{"formula": "C1 Ta2", "sg": "P-3m1", "case": "Na solute, chemical potentials bounded by the elemental phases or spontaneous vacancy formation, competing compounds not considered", "xc": "optB86b-vdW on r²SCAN geometries", "remark": "the same calculation in r2SCAN missed its lab check", "Q (V_Ta mechanism, equilibrium, Ta-rich, from the most stable site) [eV]": 8.05, "Q (V_Ta mechanism, equilibrium, C-rich, from the most stable site) [eV]": 7.06}